Simulation summary

Within r²SCAN, SrCu2Ga (space group R-3m) (+1% uniaxial strain along [0001]) is found to have a calculated electronic band gap of 0.00 eV. Within HSE, Na4FeO3 (space group Cc) (no spin) is found to have a calculated electronic band gap of 2.26 eV. Within LDA, ordered AlP0.5Sb0.5 (space group P3m1) (-1% uniaxial strain along [11-20]) (remark: doubtful: the gap is so narrow that the bands may be crossed or inverted) is found to have a calculated electronic band gap of 0.14 eV. ordered Ge1.5Si1.5N4 (space group C2) (+1% biaxial strain in the (010) plane) was studied in LDA, where its calculated electronic band gap equals 2.70 eV. Measurements on LiGaO2 (Pna21) find a band gap of 5.2 eV. LiGaO2 (space group I41/amd) was studied in HSE06@PBE, where its calculated electronic band gap equals 4.71 eV. Within GGA-PBE, Na2MgGeO4 (space group C2/m) (-3% biaxial strain in the (001) plane) is found to have a calculated electronic band gap of 3.05 eV. YInN2 (space group R-3m) was studied in GW (G0W0 from PBE), where its calculated electronic band gap equals 2.05 eV. Within r²SCAN, ordered SnSe0.5Te1.5 (space group Pm) is found to have a calculated electronic band gap of 0.00 eV. As measured, IrAs2 (P21/c) has an optical gap of 1.0 eV (300 K, direct, approximate). iridarsenite (IrAs2) was studied in HSE06@PBE, where its calculated electronic band gap equals 1.46 eV. Fe2Pt3 (space group R-3m) (spins alternating (11-20) planes) was studied in rev-vdW-DF2, where its calculated electronic band gap equals 0.00 eV. Sn2GeSiO8 (space group Pmmm) (+1% biaxial strain in the (100) plane) was studied in rSCAN, where its calculated electronic band gap equals 1.93 eV. Na2Zn2CSe (space group P4mm) (-1.5% uniaxial strain along [110]) was studied in HSE06@PBE, where its calculated electronic band gap equals 1.24 eV. Within RPBE, a two-dimensional crystal of Ti2N2FBr (+1.5% biaxial strain in its plane) is found to have a calculated electronic band gap of 0.60 eV. InAlAsBi (space group Pm) (on the lattice of InAlAsSb) was studied in HSE, where its calculated electronic band gap equals 0.00 eV. Within GGA-PBEsol, LaWAs3 (space group R-3c) is found to have a calculated electronic band gap of 0.00 eV. Experiment gives InSe (phase not stated) a band gap of 1.26 eV. Within HSE06@PBE, monoclinic InSe is found to have a calculated electronic band gap of 1.55 eV. Within GW (G0W0 from PBE), Sc2Al3BN6 (space group P3m1) is found to have a calculated electronic band gap of 3.30 eV. Experiment gives unstrained C (diamond II, Fd-3m) a band gap of 5.47 eV. lonsdaleite (C) (space group P63/mmc) (-1.5% biaxial strain in the (10-10) plane) was studied in GW (G0W0 from LDA), where its calculated electronic band gap equals 4.68 eV. Within r²SCAN, WReSe4 (space group P-6m2) is found to have a calculated electronic band gap of 0.00 eV. Hf2AgCd (space group P4mm) was studied in GGA-PBE, where its calculated electronic band gap equals 0.00 eV. Within HSE06@PBE, InGaSSe (space group P3m1) is found to have a calculated electronic band gap of 1.43 eV. AlTaO4 (space group Cmc21) (+6.75% shear strain between [001] and [010]) was studied in SCAN, where its calculated electronic band gap equals 3.76 eV. Within GGA-PBE, ordered Zr0.5Hf0.5Cu (space group Pmma) (at 4 GPa) is found to have a calculated electronic band gap of 0.00 eV. GaSn11 (space group Cm) was studied in PBE+D3(BJ), where its calculated electronic band gap equals 0.00 eV. Zr2SiN4 (space group Fd-3m) was studied in GGA-PBEsol, where its calculated electronic band gap equals 0.00 eV. A sheet of CaSnO2 (+1.6% biaxial strain in its plane) was studied in r²SCAN, where its calculated electronic band gap equals 2.21 eV. A two-dimensional crystal of TaVNb2S8 (+2.4% biaxial strain in its plane) was studied in GGA-PBEsol, where its calculated electronic band gap equals 0.00 eV. Sn3CdO4 (space group Cm) was studied in PBE0@PBE, where its calculated electronic band gap equals 2.20 eV. Within HSE06@PBE, ordered Ge0.25Si0.75O2 (space group Immm) (+0.75% biaxial strain in the (001) plane) is found to have a calculated electronic band gap of 5.70 eV. Within GGA-PBE, antifluorite Na2O is found to have a calculated electronic band gap of 1.89 eV. BaAl2HfO6 (space group I-42m) was studied in GGA-PBE, where its calculated electronic band gap equals 3.47 eV. In experiments on ZrSSe (P-3m1), the band gap is 1.46 eV (single crystal, n-type, approximate). ZrSSe (space group C2/m) was studied in HSEsol, where its calculated electronic band gap equals 0.99 eV.